DFT results

At the MACE-MPA-0 (machine-learned potential) level, MnVP2 (Pmn21, No. 31) shows a compression modulus of 107 GPa.
At the PBE level, CsRbTeBr6 (F-43m, No. 216) shows a compression modulus of 8 GPa.